First-principles data

| Crystal | Space group | Case | Method | Remark | Bader charge of Nb in the lowest-energy configuration [e] | Magnetic moment of Nb in the lowest-energy state [Bohr magnetons] | Relaxation volume in the lowest-energy state [Å3] | Shortest Nb-Ni distance in the lowest-energy state [Å] | Shortest Nb-Al distance in the lowest-energy state [Å] |
|---|---|---|---|---|---|---|---|---|---|
| NiAl intermetallic | Pm-3m, No. 221 | niobium diffusion via vacancies, occupying the Al lattice site, associated with a missing Al atom | r2SCAN | in the lowest pair an atom of Ni has filled the Al vacancy and left its own site empty | 1.15 | 0 | -1.0 | 2.47 | 2.87 |